Computed values

PtMoNb6 [Pm-3]; DFT-PBEsol; bulk elastic modulus: 214 GPa
SbN [C2/m]; PET-OMat-S+D3(BJ) (machine-learned potential); mean atomic volume: 29.8 Å3/atom
Sn2Hf [Cmcm]; MACE-MPA-0 (machine-learned potential); lowest Γ-point phonon frequency excluding acoustic modes (imaginary reported as negative): 62.33 cm^-1
RbK3Zn2As2H2 [Pm], -3.6% uniaxial strain along [001], other dimensions held; DFT-r2SCAN; E(ε) − E(0): 3.020 meV atom⁻¹; σ (uniaxial, tension positive): -1.026 GPa
ZrTaGa4Al6 [I-42m]; mBEEF (remark: doubtful: the cell isn't fully relaxed); near-Fermi-level density of states (DOS, window half-width ≈ 0.4 eV): 0.389 states/eV per atom; alloy formation enthalpy from the P-4m2 parent compounds TaGa2Al3 and ZrGa2Al3: 6.073 meV atom⁻¹
Zn2HgSe3 [Imm2]; DFT-HSE06; calculated energy band gap: 1.36 eV
Ni3Cd2Si [R-3m]; HISS; lowest Γ-point phonon frequency excluding acoustic modes (imaginary reported as negative): 114.7 cm^-1
MgZnGe2O6 [R3]; PET-OMAD-S (machine-learned potential); transverse elastic wave velocity in the polycrystal: 3.750 km s⁻¹; Debye temperature (elastic): 582.0 K
SnPt [P63/mmc], cell parameters taken from TiSn; rVV10 (remark: without LO-TO splitting); highest Γ-point phonon frequency: 138 cm^-1
Zn2MnBa2As2O2 [I4/mmm], +0.5% biaxial strain parallel to (001); r2SCAN+rVV10; mean atomic volume: 19.1 Å3/atom
AuMnTiHf [P4mm]; vdW-DF-cx; mean atomic volume: 15.8 Å3/atom
ReTe2 [P63/mmc]; optB88-vdW; near-Fermi-level density of states (DOS, window half-width ≈ 0.2 eV): 0.737 states/eV per atom; isotropic shear modulus μ (Hill approximation): 12.89 GPa; VRH-averaged elastic modulus E: 34.96 GPa; single-crystal elastic constant C11: 96.70 GPa; single-crystal elastic constant C12: 78.93 GPa; single-crystal elastic constant C13: 11.19 GPa
PdAg5 [P-62m]; DFT-HSE06; calculated energy band gap: 0.00 eV
CuPdSbO [P4/nmm]; DFT-HSE06; single-crystal elastic constant C33: 43.70 GPa; single-crystal elastic constant C44: 0.70 GPa; Hill-averaged Poisson ratio: 0.442
TlHgCuTe3 [Cm]; PET-OMAD-S (machine-learned potential); bulk elastic modulus: 43 GPa
CuPd2Pt [Cmmm]; DFT-HSE06; bulk elastic modulus: 192 GPa